fourth transition state in the aqueous cleavage of the Y-O bond of YCl2(H2O)-OY(OH)2(H2O) (a cluster model of Y2O3) by H2O2 (keeping its O-O bond), 3 further explicit waters, etchant at 1 mol/L, a path on which the metal first binds the new group; at this point: Y-O breaks by ωB97M-V/SMD//B3LYP-D4 → Y-O Wiberg bond order (bond to the leaving group) 0.06, IAO charge on the central Y atom 1.23 e, IAO charge on the leaving O -0.69 e
second transition state in the aqueous cleavage of the Y-O bond of Y(OH)F(H2O)-OY(OH)2(H2O) (a cluster model of Y2O3) by H2O2 (keeping its O-O bond), 3 further explicit waters, etchant at 1 mol/L, a path on which the metal first binds the new group; at this point: Y-O breaks by ωB97M-V/SMD//B3LYP-D4 → Y-O Wiberg bond order (bond to the leaving group) 0.07, IAO charge on the central Y atom 1.49 e, IAO charge on the leaving O -0.88 e
first intermediate of Y–O bond scission in YF2(H2O)-OY(OH)2(H2O) (Y2O3 cluster model) by HF in water, 3 further explicit waters, etchant at 1 mol/L, a path on which the metal first binds the new group; at this point: with the bond whole and a new group other than water on the metal by ωB97M-V/SMD//B3LYP-D4 → Y-O Wiberg bond order (bond to the leaving group) 0.47, IAO charge on the central Y atom 1.58 e, IAO charge on the leaving O -0.84 e
the third intermediate in the aqueous cleavage of the Y-O bond of YCl2(H2O)-OY(OH)2(H2O) (a cluster model of Y2O3) by H2O2 (keeping its O-O bond), 3 further explicit waters, etchant at 1 mol/L, a path on which the metal first binds the new group; at this point: with the bond whole and a new group other than water on the metal by ωB97M-V/SMD//B3LYP-D4 → Y-O Wiberg bond order (bond to the leaving group) 0.22, IAO charge on the central Y atom 1.20 e, IAO charge on the leaving O -0.66 e
first intermediate in the cleavage of the Y–O bond of the Y2O3 cluster model YCl2(H2O)-OY(OH)2(H2O) by HF2⁻ in water, 3 further explicit waters, etchant at 1 mol/L, a path on which the metal first binds the new group; at this point: with the bond whole and a new group other than water on the metal by ωB97M-V/SMD//B3LYP-D4 → Y-O Wiberg bond order (bond to the leaving group) 0.44, IAO charge on the central Y atom 1.20 e, IAO charge on the leaving O -0.82 e, Y-F WBO (newly formed bond) 0.59
second intermediate in the aqueous cleavage of the Y-O bond of Y(OH)2(H2O)-OY(OH)2(H2O) (a cluster model of Y2O3) by H2O2 (keeping its O-O bond), 3 further explicit waters, etchant at 1 mol/L, a path on which the metal first binds the new group; at this point: with the bond whole and a new group other than water on the metal by ωB97M-V/SMD//B3LYP-D4 → Y-O Wiberg bond order (bond to the leaving group) 0.49, IAO charge on the central Y atom 1.50 e, IAO charge on the leaving O -0.83 e
the first transition state in the aqueous cleavage of the Y-O bond of Y(OH)F(H2O)-OY(OH)2(H2O) (a cluster model of Y2O3) by HF, 3 further explicit waters, etchant at 1 mol/L, a path on which the metal first binds the new group; at this point: Y-F forms by ωB97M-V/SMD//B3LYP-D4 → Y-O Wiberg bond order (bond to the leaving group) 0.44, IAO charge on the central Y atom 1.56 e, IAO charge on the leaving O -0.85 e, Wiberg bond order (WBO) of the forming yttrium–fluorine bond 0.10
first intermediate in the aqueous cleavage of the Y-O bond of YCl2(H2O)-OY(OH)2(H2O) (a cluster model of Y2O3) by H2O2 (keeping its O-O bond), 3 further explicit waters, etchant at 1 mol/L, a path on which the metal first binds the new group; at this point: with the bond whole and a new group other than water on the metal by ωB97M-V/SMD//B3LYP-D4 → Y-O Wiberg bond order (bond to the leaving group) 0.45, IAO charge on the central Y atom 1.22 e, IAO charge on the leaving O -0.83 e
first transition state of Y-O bond breaking in the aqueous etching of Y2O3 by H3PO4 (modeled with the Y(OH)F(H2O)-OY(OH)2(H2O) cluster), 3 further explicit waters, etchant at 1 mol/L, a path on which the metal first binds the new group; at this point: Y-O forms by ωB97M-V/SMD//B3LYP-D4 → Y-O Wiberg bond order (bond to the leaving group) 0.47, IAO charge on the central Y atom 1.60 e, IAO charge on the leaving O -0.83 e, Wiberg bond order (WBO) of the forming yttrium–oxygen bond 0.07
fourth transition state in the aqueous cleavage of the Y-O bond of Y(OH)2(H2O)-OY(OH)2(H2O) (a cluster model of Y2O3) by H3PO4, 3 further explicit waters, etchant at 1 mol/L, a path on which the metal first binds the new group; at this point: H transfer by ωB97M-V/SMD//B3LYP-D4 → Y-O Wiberg bond order (bond to the leaving group) 0.41, IAO charge on the central Y atom 1.46 e, IAO charge on the leaving O -0.81 e
the second intermediate in the aqueous cleavage of the Y-O bond of YF2(H2O)-OY(OH)2(H2O) (a cluster model of Y2O3) by HF2⁻, 3 further explicit waters, etchant at 1 mol/L, a path on which the metal first binds the new group; at this point: with the bond whole and a new group other than water on the metal by ωB97M-V/SMD//B3LYP-D4 → Y-O Wiberg bond order (bond to the leaving group) 0.39, IAO charge on the central Y atom 1.42 e, IAO charge on the leaving O -0.87 e
aqueous YF2(H2O)-OY(OH)2(H2O), before any attack on the bond shown by the dash, its lowest tautomer has a proton moved by ωB97M-V/SMD//B3LYP-D4 → Y-O Wiberg bond order (bond to the leaving group) 0.49, IAO charge on the central Y atom 1.68 e, IAO charge on the leaving O -0.84 e, E_HOMO -10.547 eV, E(LUMO) (may correspond to a diffuse state) 0.451 eV
transition state in the aqueous cleavage of the Y-O bond of Y(OH)F(H2O)-OY(OH)2(H2O) (a cluster model of Y2O3) by water, 3 further explicit waters, in pure water, hydrolysis; at this point: Y-O breaks by ωB97M-V/SMD//B3LYP-D4 → Y-O Wiberg bond order (bond to the leaving group) 0.09, IAO charge on the central Y atom 1.55 e, IAO charge on the leaving O -0.86 e
the second transition state in the aqueous cleavage of the Y-O bond of YF2(H2O)-OY(OH)2(H2O) (a cluster model of Y2O3) by HF, 3 further explicit waters, etchant at 1 mol/L, a path on which the metal first binds the new group; at this point: 2 H transfers by ωB97M-V/SMD//B3LYP-D4 → Y-O Wiberg bond order (bond to the leaving group) 0.21, IAO charge on the central Y atom 1.51 e, IAO charge on the leaving O -0.69 e
third TS of the aqueous YF2(H2O)-OY(OH)2(H2O) + HF reaction (Y-O bond-breaking pathway, cluster model of Y2O3), 3 further explicit waters, etchant at 1 mol/L, a path on which the metal first binds the new group; at this point: Y-O breaks by ωB97M-V/SMD//B3LYP-D4 → Y-O Wiberg bond order (bond to the leaving group) 0.09, IAO charge on the central Y atom 1.57 e, IAO charge on the leaving O -0.70 e
the intermediate in the aqueous cleavage of the Y-O bond of Y(OH)F(H2O)-OY(OH)2(H2O) (a cluster model of Y2O3) by HF with H3O⁺, 3 further explicit waters, etchant at 1 mol/L, its parts already together, a path on which the metal first binds the new group; at this point: with the bond whole and a new group other than water on the metal by ωB97M-V/SMD//B3LYP-D4 → Y-O Wiberg bond order (bond to the leaving group) 0.47, IAO charge on the central Y atom 1.50 e, IAO charge on the leaving O -0.81 e